Computed values

At the B2GP-PLYP-D3(BJ)//ωB97X-D3(BJ) level, the gas-phase dissociative ionization e⁻ + GeMe(NMe2) → Ge(NMe2) + CH3⁺ + 2 e⁻ (remark: not checked against measurements) shows a 0 K thermochemical limit for the reaction of 12.43 eV.
According to PBEsol on r2SCAN+rVV10 geometries, a freestanding Hf0.5Zr0.5O2 membrane with (-111) faces and 5 cation layers, derived from the monoclinic P21/c polymorph (Hf and Zr in alternate planes, with 3 NH3 taken up on each face per 44 Å² cell) (remark: not checked against measurements; sensitive to the arrangement of H) has an absolute difference in E_vac between the top and bottom surfaces of 0.02 eV.
At the r2SCAN+rVV10 level, the etch step *NH + HCl(g) → Cl (on 1 Ga) + *NH-H (HCl splitting its H-Cl bond) on GaN(10-10) surface with one NH2 on every surface Ga atom and one H on every surface N atom (0.99 nm² cell) (remark: not checked against measurements; a barrierless path may exist; a higher saddle may lie on the way; the saddle covers only a later part of the step) shows an activation barrier with respect to the path's initial configuration of 0.38 eV, a ΔETS vs. isolated reactants of 1.07 eV and an overall energy barrier (largest rise from any state to a later one) of 1.07 eV.
According to PBE0-D3(BJ)//ωB97X-D3(BJ), the gas-phase dissociative electron attachment e⁻ + Si(CH2tBu)F3 → SiF3⁻ + CH2tBu (remark: not checked against measurements) has a 0 K thermochemical limit for the reaction of 1.78 eV.